Calculated properties

ωB97M-V//ωB97X-D3(BJ) gives the gas-phase ion-pair formation e⁻ + BMe2(NEtMe) → BMe(NEtMe)⁺ + CH3⁻ + e⁻ (remark: not checked against measurements) a thermochemical threshold at 0 K of 9.76 eV.